Calculated properties

r2SCAN with a full core hole run on reduced-density amorphous InGaZnO4 (ρ = 5.24 g cm⁻³), O atom (of a hydroxyl; neighbours Ga at 1.88 Å (which has 4 O), Zn at 1.93 Å (4 O); H at 1.005 Å; 1.0 Å from the defect) at interstitial H (charge +1; as a hydroxyl; nearest metals Ga at 2.5 Å, Zn at 2.5 Å, Zn at 2.9 Å, In at 3.1 Å and In at 3.4 Å), broadening = 1 eV, energy calibrated to expt. ZnO peak (remark: not checked against measurements; a learned potential made the glass) finished: absolute height of the 1st of 2 peaks in the oxygen K-edge absorption spectrum = 1.18 Mb, O K-edge XAS peak cross-section (peak 2 of 2) = 1.26 Mb